We ran DFT (r2SCAN) on orthorhombic ordered Ga$_{0.5}$Al$_{0.5}$N in #59 ((100) in-plane biaxial strain of -3%, no out-of-plane cell relaxation) and found that its energy relative to the unstrained cell is 37.26 meV/atom and its mean in-plane stress, positive in tension is -23.71 GPa.
We ran DFT-PBEsol on cubic ordered Ge$_{0.125}$Si$_{0.875}$ in #215 (+2.4% axial strain in the [111] direction) and found that its energy relative to the unstrained cell is 6.151 meV/atom and its uniaxial stress, positive in tension is 4.038 GPa.
We ran rev-vdW-DF2 on 2H-WS2 in P63/mmc (+1.5% biaxial strain in the (0001) plane) and found that its energy relative to the unstrained cell is 6.642 meV/atom and its mean in-plane stress, positive in tension is 4.149 GPa.
We ran DFT-PBEsol on rhombohedral Sn$_2$Pb$_3$SeTe$_4$ in #166 (ε$_{biax}$ = +0.8% in the (11-20) plane) and found that its energy relative to the unstrained cell is 1.151 meV/atom and its mean in-plane stress, positive in tension is 0.724 GPa.
We ran DFT-PBEsol on rhombohedral Al$_4$InPAs$_4$ in #160 (ε$_{biax}$ = +1% in the (0001) plane) and found that its energy relative to the unstrained cell is 2.143 meV/atom and its mean in-plane stress, positive in tension is 1.470 GPa.
When monoclinic Sn$_5$GeSi$_4$C$_2$ in #8 (ε$_{biax}$ = +1% in the (001) plane) is calculated with PET-MAD-S 1.6 (machine-learned potential), the energy relative to the unstrained cell is 2.117 meV/atom and the mean in-plane stress, positive in tension is 1.553 GPa.
When rhombohedral Zn$_2$Cd$_3$Se$_2$Te$_3$ in #160 (ε$_{biax}$ = -1.5% in the (0001) plane) is calculated with DFT (r2SCAN), the energy relative to the unstrained cell is 3.772 meV/atom and the mean in-plane stress, positive in tension is -1.370 GPa.
When cubic AlY$_3$N in #221 (ε$_{biax}$ = -1.6% in the (111) plane) is calculated with PET-OMAD-S (machine-learned potential), the energy relative to the unstrained cell is 7.133 meV/atom and the mean in-plane stress, positive in tension is -3.428 GPa.
When cubic BAs in F-43m (+1% biaxial strain in the (110) plane) is calculated with DFT (r2SCAN), the energy relative to the unstrained cell is 3.030 meV/atom and the mean in-plane stress, positive in tension is 3.560 GPa.
We ran MS2 on zinc-blende Si$_{0.5}$Ge$_{0.5}$ (+3.6% axial strain in the [001] direction) and found that its energy relative to the unstrained cell is 10.59 meV/atom and its uniaxial stress, positive in tension is 4.484 GPa.
We ran PET-OMAD-S (machine-learned potential) on rhombohedral ZnCd$_2$BeTe$_4$ in #160 ((0001) in-plane biaxial strain of +3%, no out-of-plane cell relaxation) and found that its energy relative to the unstrained cell is 15.20 meV/atom and its mean in-plane stress, positive in tension is 2.590 GPa.
When trigonal GaInScN$_3$ in #156 (+1.5% axial strain in the [0001] direction) is calculated with MACE-MPA-0 (machine-learned potential), the energy relative to the unstrained cell is 2.537 meV/atom and the uniaxial stress, positive in tension is 4.795 GPa.
We ran optPBE-vdW on orthorhombic CdBeSeTe in #25 ((100) in-plane biaxial strain of +1.5%, no out-of-plane cell relaxation) and found that its energy relative to the unstrained cell is 4.008 meV/atom and its mean in-plane stress, positive in tension is 1.711 GPa.
When AlP in P42/mnm (-1.5% biaxial strain in the (100) plane) is calculated with DFT (r2SCAN), the energy relative to the unstrained cell is 3.628 meV/atom and the mean in-plane stress, positive in tension is -1.758 GPa.
We ran r²SCAN+D4 on BaSiO3 in R-3m (-3% uniaxial strain along [1-100]) and found that its energy relative to the unstrained cell is 8.535 meV/atom and its uniaxial stress, positive in tension is -7.902 GPa.
When tetragonal GeO$_2$ (uniaxial ε_[110] = +2.4%, ε$_⊥$ = 0) is calculated with PET-OMAD-S+D3(BJ) (machine-learned potential), the energy relative to the unstrained cell is 7.708 meV/atom and the uniaxial stress, positive in tension is 10.64 GPa.